LDA gives Sc<sub>5</sub>Ru<sub>4</sub>In in P4/mmm a density of electronic states g(E) within roughly 0.2 eV on either side of the Fermi level of 0.655 states/eV per atom.

SevenNet-0 (machine-learned potential) gives Sc<sub>3</sub>Ti<sub>5</sub>N<sub>8</sub> in R-3m a C<sub>44</sub> of 142.8 GPa, a maximum zone-centre phonon frequency ω<sub>max</sub> of the modelled cell of 566.2 cm⁻¹, a Poisson's ratio (Voigt–Reuss–Hill average) of 0.292, a longitudinal sound speed in the polycrystalline material of 8.982 km s⁻¹, a S-wave velocity of the polycrystalline material of 4.866 km s⁻¹ and a θ<sub>D</sub> from elastic constants of 743.4 K.

SG4 gives La<sub>2</sub>IrAg in R-3m an avg. Fermi velocity v<sub>F</sub> of 4.017 10⁵ m/s.

HSE06 predicts that the (100) surface of Rb<sub>2</sub>VCl<sub>3</sub>F in Immm (8.4 Å thick layer) (remark: not the ground state) has a largest atomic spin magnetic moment of 2.359 μ_B.

HSE12s gives Y4BiAs2Se in P2/m a density of electronic states g(E) within roughly 0.4 eV on either side of the Fermi level of 0.239 states/eV per atom.

r2SCAN gives the (110) surface of In3Se2S2 in C2/m (7.4 Å film) an avg. NN distance r<sub>NN</sub> of 2.588 Å, a film thickness measured between the outermost atomic centers of 6.392 Å and a shortest interatomic distance of 2.513 Å.

r2SCAN predicts that the La<sub>Cu</sub><sup>0</sup> defect (4-fold site) in La<sub>2</sub>AgCu<sub>3</sub>Al<sub>4</sub> in P-4m2 (relative to the pure elements, supercell of 30 atoms) has a defect formation enthalpy ΔH<sub>f</sub> of 1.2 eV.

BEEF-vdW predicts that the Zn<sub>In</sub> defect in Hf<sub>5</sub>NbIn<sub>2</sub> in C2/m (on 1 of 8 sublattice sites) (remark: doubtful: it includes the strain energy of another functional's geometry) has a substitutional energy of 0.2 eV.

r2SCAN predicts that the (110) surface of La<sub>3</sub>AuS<sub>6</sub> in P-1 (7.1 Å thick layer) has an ionization potential of 5.5 eV.

r2SCAN gives Ba4MgAg2 in P63/mmc a density of electronic states g(E) within roughly 0.4 eV on either side of the Fermi level of 0.911 states/eV per atom.

TASK gives the As<sub>O</sub> defect (next to 4 Ba and 2 Sr) in ordered Ba<sub>0.8</sub>Sr<sub>0.2</sub>O in I4/m (on 1 of 20 sublattice sites) a total magnetization of the cell of 0.984 μ_B and a largest atomic spin magnetic moment of 0.354 μ_B.

HSE06 predicts that Cs<sub>4</sub>KCuBi<sub>2</sub> in R-3m has a cell volume per atom of 47 Å³/atom.

LDA predicts that the Cl<sub>S</sub> defect (3-fold site) in Sb<sub>2</sub>S<sub>2</sub>Se in C2/m (on 1 of 12 sublattice sites) (remark: doubtful: it relaxed to a cell whose proportions differ from the given one's by over 8%) has a substitutional energy of -0.2 eV.

LDA predicts that the (010) surface of CdZn3S2Se2 in Cm (5.9 Å film) has a theoretical lowest direct bandgap of 2.100 eV.

PBEsol gives ZrCo3Ni3Si6 in Cmm2 a heat of formation of -0.7 eV per atom.

BEEF-vdW predicts that the Ni<sub>Fe</sub> defect (site 1 of 3) in Fe<sub>7</sub>Co in I4/mmm (on 1 of 28 sublattice sites) (remark: doubtful: it includes the strain energy of another functional's geometry) has a substitutional energy of 0.0 eV.

r2SCAN gives the v<sub>In</sub><sup>0</sup> defect (site 1 of 3) in In<sub>3</sub>Ga<sub>4</sub>AsSb<sub>6</sub> in Cm (42-atom supercell) a theoretical energy gap between occupied and unoccupied states of 0.000 eV.

PBEsol predicts that a neutral Ge vacancy (site 3 of 10) in Ge10Si3C3 in P3m1 (48-atom cell) (remark: doubtful: a label or description may not fit the structure that was computed) has a density of electronic states g(E) within roughly 0.4 eV on either side of the Fermi level of 0.185 states/eV per atom.

PET-OMAD-S (machine-learned potential) gives Ca<sub>4</sub>GeTeSe<sub>4</sub> in I4/m a heat of formation of -1.6 eV per atom.

HSE06 predicts that magnesium cyanamide in R-3m has a theoretical lowest direct bandgap of 5.920 eV.

PBEsol gives the (010) surface of MoCr in Cmmm (12.8 Å thick layer) an avg. NN distance r<sub>NN</sub> of 2.515 Å, a film thickness measured between the outermost atomic centers of 10.77 Å and a shortest interatomic distance of 2.396 Å.

LDA gives the (11-20) surface of MgCuAs in P3m1 (8.2 Å thick layer) a theoretical lowest direct bandgap of 0.313 eV.

HISS predicts that Ir<sub>16</sub>SiO<sub>31</sub> in R3 has a density of electronic states g(E) within roughly 0.4 eV on either side of the Fermi level of 0.415 states/eV per atom.

AM05 predicts that the (100) surface of BaMg<sub>2</sub>Ga<sub>6</sub> in Immm (4.3 Å thick layer) has an electron work function of 2.6 eV.

PET-OMat-S (machine-learned potential) gives ordered SrS<sub>0.25</sub>Se<sub>0.75</sub> in P2/c a bulk modulus of 42 GPa.

HISS+SOC gives the (100) surface of scandium tantalate in Pmn2<sub>1</sub> (7.8 Å thick layer) a theoretical lowest direct bandgap of 6.807 eV.

r2SCAN gives S substituting for N in Sc3SnCN in P-3m1 (1 in 6) a lattice parameter along the a axis of 3.334 Å, a cell length c of 20.29 Å, a doped-site bond distance d<sub>avg</sub>, averaged over the 6 nearest neighbours of 2.465 Å and a volume change per atom of 2.515 %.

r2SCAN gives A15 Ti<sub>3</sub>Au a density of electronic states g(E) within roughly 0.4 eV on either side of the Fermi level of 0.977 states/eV per atom.

HSE06 gives Fe<sub>8</sub>Ga in I4/mmm a density of electronic states g(E) within roughly 0.4 eV on either side of the Fermi level of 0.365 states/eV per atom, a degree of spin polarisation around E<sub>F</sub> of -44.47 % and a largest atomic spin magnetic moment of 2.981 μ_B.

PBEsol predicts that the (101) surface of Ti<sub>3</sub>FeIr<sub>2</sub> in P4/mmm (14.0 Å thick layer) has an electron work function of 3.8 eV.

v2-sregTM predicts that the (10-10) surface of Mg<sub>3</sub>Y<sub>3</sub>Ir<sub>2</sub>Au in P-62m (19.1 Å thick layer) has a density of electronic states g(E) within roughly 0.2 eV on either side of the Fermi level of 0.621 states/eV per atom.

HSE06 predicts that the Re<sub>Mo</sub> defect (next to 2 Mo and 6 Ta) in TaMo<sub>2</sub> in P-3m1 (on 1 of 24 sublattice sites) has a density of electronic states g(E) within roughly 0.4 eV on either side of the Fermi level of 0.429 states/eV per atom.